DFT results

compound & system & method & remark & energy relative to the polar orthorhombic Pca2_1 film [meV per formula unit] \\
\hline
tetragonal (P42/nmc) HfO2 with Ti on 6.25% of the cation sites & clamped to the polar phase's (111) plane at 0% biaxial strain, in its own lowest orientation, one quasi-random Hf30Ti2O64 cell & LDA & the same calculation in r2SCAN+rVV10 missed its lab check & 55.7 \\
monoclinic ZrO$_2$ (P21/c) & clamped to the polar phase's (001) plane at +3% biaxial strain, in its own lowest orientation & r²SCAN+rVV10 & not checked against measurements & -97.6 \\
polar orthorhombic (Pca21) ZrO$_2$ with Gd on 6.25% of the cation sites and compensating vacancies on 1.56% of the O sites & clamped to the polar phase's (111) plane at -1% biaxial strain, in its own lowest orientation, one quasi-random Zr30Gd2O63 cell & r2SCAN & not checked against measurements & -0.8 \\
antipolar orthorhombic (Pbca) ZrO2 with Mg on 3.12% of the cation sites and compensating vacancies on 1.56% of the O sites & clamped to the polar phase's (001) plane at +3% biaxial strain, in its own lowest orientation, one quasi-random Zr31MgO63 cell & r²SCAN+rVV10 & not checked against measurements & -23.5 \\
antipolar orthorhombic (Pbca) Hf0.5Zr0.5O2 with Mg on 3.12% of the cation sites and compensating vacancies on 1.56% of the O sites & clamped to the polar phase's (111) plane at -3% biaxial strain, in its own lowest orientation, one quasi-random Zr16Hf15MgO63 cell & PBEsol & not checked against measurements & -20.1 \\
polar orthorhombic (Pca21) Hf0.5Zr0.5O2 with Ca on 3.12% of the cation sites and compensating vacancies on 1.56% of the O sites & clamped to the polar phase's (001) plane at -3% biaxial strain, in its own lowest orientation, one quasi-random Zr16Hf15CaO63 cell & r²SCAN+rVV10 & not checked against measurements & -62.6 \\
t-ZrO$_2$:Ba (P42/nmc) with 3.12% Ba on the cation sublattice and 1.56% charge-compensating V_O on the O sublattice & clamped to the polar phase's (111) plane at +2% biaxial strain, in its own lowest orientation, one quasi-random Zr31BaO63 cell & r2SCAN & the same calculation in r2SCAN+rVV10 missed its lab check; the tetragonal cell is distorted, and is tetragonal only on average & 12.2 \\
polar orthorhombic (Pca21) HfO2 with Mg on 3.12% of the cation sites and compensating vacancies on 1.56% of the O sites & clamped to the polar phase's (111) plane at +2% biaxial strain, in its own lowest orientation, one quasi-random Hf31MgO63 cell & PBEsol & not checked against measurements & 0.0 \\
polar orthorhombic (Pca21) ZrO2 with Al on 6.25% of the cation sites and compensating vacancies on 1.56% of the O sites & clamped to the polar phase's (001) plane at -3% biaxial strain, in its own lowest orientation, one quasi-random Zr30Al2O63 cell & LDA & not checked against measurements & -55.4 \\
t-ZrO$_2$:Sc (P42/nmc) with 6.25% Sc on the cation sublattice and 1.56% charge-compensating V_O on the O sublattice & clamped to the polar phase's (111) plane at 0% biaxial strain, in its own lowest orientation, one quasi-random Zr30Sc2O63 cell & r2SCAN & the same calculation in r2SCAN+rVV10 missed its lab check & 16.7 \\
orthorhombic antipolar ZrO$_2$ (space group No. 61, Pbca) containing yttrium on 6.25% of its cation sites and charge-balancing oxygen vacancies on 1.56% of its O sites & clamped to the polar phase's (111) plane at -1% biaxial strain, in its own lowest orientation, one quasi-random Zr30Y2O63 cell & r²SCAN+rVV10 & not checked against measurements & -9.8 \\
P42/nmc tetragonal HfO$_2$ containing 6.25% silicon on the metal sites & clamped to the polar phase's (111) plane at 0% biaxial strain, in its own lowest orientation, one quasi-random Hf30Si2O64 cell & r²SCAN+rVV10 & this method missed its lab check; the tetragonal cell is distorted, and is tetragonal only on average & -12.6 \\
O-deficient, Sr-doped monoclinic ZrO$_2$ (P21/c), 3.12% of cation sites holding Sr and 1.56% of O sites empty for charge neutrality & clamped to the polar phase's (001) plane at +2% biaxial strain, in its own lowest orientation, one quasi-random Zr31SrO63 cell & HSE06 on r²SCAN+rVV10 geometries & not checked against measurements & -84.8 \\
orthorhombic antipolar HfO$_2$ (space group No. 61, Pbca) containing aluminum on 6.25% of its cation sites and charge-balancing oxygen vacancies on 1.56% of its O sites & clamped to the polar phase's (001) plane at -1% biaxial strain, in its own lowest orientation, one quasi-random Hf30Al2O63 cell & r2SCAN & not checked against measurements & -4.1 \\
monoclinic (P21/c) HfO2 & clamped to the polar phase's (001) plane at -2% biaxial strain, in its own lowest orientation & r2SCAN & not checked against measurements & -52.6 \\
orthorhombic antipolar Hf$_{0.5}$Zr$_{0.5}$O$_2$ (space group No. 61, Pbca) containing yttrium on 6.25% of its cation sites and charge-balancing oxygen vacancies on 1.56% of its O sites & clamped to the polar phase's (111) plane at -1% biaxial strain, in its own lowest orientation, one quasi-random Hf15Zr15Y2O63 cell & r2SCAN & not checked against measurements & -9.8 \\